DFT results

SnPb3Te4 (Pm-3m) | SevenNet-l3i5 (machine-learned potential) (remark: doubtful: the cell and its end members may not have kept one structure) | ΔH_mix relative to SnTe (Fm-3m) and PbTe (Fm-3m): 2.285 meV per atom